Calculated properties

When GaP(110) covered by Cr3C2(001), lattice match 2 is calculated with r2SCAN+rVV10 with HSE06 band edges (remark: this method failed a lab check: a barrier's change between two metals on one substrate), the Schottky barrier height for electrons is 0.939 eV and the Schottky barrier height for holes is 1.27 eV.